With DFT (PBEsol), we obtain for Hg₄BeSTe₄ in Imm2 (remark: without LO-TO splitting) a top optical phonon of 403 cm⁻¹.
With PET-OMat-S (machine-learned potential), we obtain for Nb₂TaGe₆ in C222 (remark: without LO-TO splitting) a top optical phonon of 253 cm⁻¹.
With DFT (PBEsol), we obtain for BiLu₂PO₈ in C2 (remark: without LO-TO splitting) a top optical phonon of 964 cm⁻¹.
With DFT (r2SCAN), we obtain for KAu2PSe4 in I222 (at 3 GPa) (remark: without LO-TO splitting) a top optical phonon of 426 cm⁻¹.
With DFT (PBEsol), we obtain for CuAu₄Ni in P4/mmm (remark: without LO-TO splitting) a top optical phonon of 221 cm⁻¹.
Calculations on Al₃Zn₂Sc in P6/mmm with DFT (PBEsol) (remark: without LO-TO splitting) yield a top optical phonon of 451 cm⁻¹.
Calculations on Hf2IrCo3 in R-3m with DFT (PBEsol) (remark: doubtful: it relaxed to a cell whose proportions differ from the given one's by over 8%; without LO-TO splitting) yield a top optical phonon of 319 cm⁻¹.
With DFT (PBEsol), we obtain for PtIrSi in F4̄3m (remark: without LO-TO splitting) a top optical phonon of 373 cm⁻¹.